Simulation summary

Formula	Space group	Theory	Result
ScMn2B2	I4/mmm, no. 139	r2SCAN meta-GGA	volume 11 Å³/atom
In3GaN4	P63mc, no. 186	r2SCAN meta-GGA	energy of formation -0.2 eV/atom